First-principles data

At the DFT-HSE06 level, orthorhombic SiNBr (Pca2<sub>1</sub>) (carriers: electrons) shows an electron mass in HSE06, in the lightest direction of 0.30 mₑ, an electron mass in HSE06, in the heaviest direction of 0.55 mₑ, a density-of-states mass of the electrons in HSE06 of 0.44 mₑ, an assured density-of-states mass of the electrons in HSE06 of 0.44 mₑ, a complexity factor of the electrons in HSE06 of 1 and an assured complexity factor of the electrons in HSE06 of 1.